First-principles data

Q: What does PBEsol+D3 give for Ga$_2$GeSe (space group I$\bar{4}$2d, #122)?
A: The mean electron effective mass is 0.03 m_e.

Task: estimate the AM05 result for the Mo-Ni compound Mo$_3$Ni$_2$ (space group C2/m, #12) (at the lattice parameters of Fe$_3$Ni$_2$).
Answer: density of states within about 0.2 eV of the Fermi level 0.400 states/eV per atom

Q: What does HSE give for Cu2CdGeS2Se2 (space group Fmm2)?
A: The volume is 22 Å³/atom.

Task: estimate the HSE06+D3 result for GaBr$_2$I (space group C2/m, #12) (pressure: 4 GPa).
Answer: computed smallest direct gap 3.853 eV